## S vacancy plus F close to the interface between amorphous HfO2 and a MoS2 monolayer, d = 1.5 Å from interface 1 into ML MoS2
r2SCAN+rVV10 results
remark: one site in one model; not checked against measurements
passivation reaction energy (negative if exothermic) exchanging atoms with F2 molecules (Fermi level at mid-gap of monolayer MoS2): -3.96 eV
passivation reaction energy (negative if exothermic) from HF, releasing 1/2 H2 (Fermi level at mid-gap of monolayer MoS2): -1.15 eV

## an O vacancy with added F near the interface of amorphous HfO2 on amorphous SiO2, 1.5 Å into the amorphous SiO2 from interface 1
hybrid DFT (HSE06) results
remark: one site in one model; not checked against measurements
passivation reaction energy (negative if exothermic) exchanging atoms with F2 molecules (Fermi level at mid-gap of amorphous HfO2): -4.85 eV
passivation reaction energy (negative if exothermic) from HF, releasing 1/2 H2 (Fermi level at mid-gap of amorphous HfO2): -1.94 eV

## oxygen-vacancy–fluorine complex near the interface of an amorphous HfO2 film on amorphous InGaZn4O7, 0.2 Å into the a-HfO2 from interface 1
hybrid DFT (HSE06) results
remark: one site in one model; the defect moves or rebonds away from this site; a lower structure may be missing; its depth differs with its charge; not checked against measurements
passivation reaction energy (negative if exothermic) exchanging atoms with F2 molecules (Fermi level at mid-gap of amorphous InGaZn4O7): -1.95 eV
passivation reaction energy (negative if exothermic) from HF, releasing 1/2 H2 (Fermi level at mid-gap of amorphous InGaZn4O7): 0.95 eV

## •N≡Ga3 dangling bond with an added F, near the interface of Al2SiO5 on GaN(0001), Al2SiO5/GaN interface 2, nitrogen-polar (000-1) orientation of the GaN, 1.2 Å into the GaN
HISS results
remark: one site in one model; the site was built around H, so may be tight; a lower structure may be missing; the passivant doesn't stay bonded at the defect; the defect moves or rebonds away from this site; its depth differs with its charge; not checked against measurements
passivation reaction energy (negative if exothermic) exchanging atoms with F2 molecules (Fermi level at mid-gap of GaN): -2.84 eV
passivation reaction energy (negative if exothermic) from HF, releasing 1/2 H2 (Fermi level at mid-gap of GaN): 0.20 eV

## F at an O vacancy near the interface of SiO2 with Si-strained Si0.75Ge0.25(001), 5.6 Å into the a-SiO2 from interface 1
HISS results
remark: one site in one model; not checked against measurements
passivation reaction energy (negative if exothermic) exchanging atoms with F2 molecules (Fermi level at mid-gap of Si0.75Ge0.25): -4.35 eV
passivation reaction energy (negative if exothermic) from HF, releasing 1/2 H2 (Fermi level at mid-gap of Si0.75Ge0.25): -1.31 eV